Computed values

Al2S3 (No. 167), +1.5% equibiaxial strain in (0001)
functional: HSE06@PBE
calculated band gap: 3.41 eV
measured: unstrained Al2S3 (α, P61): band gap = 4.1 eV (300 K)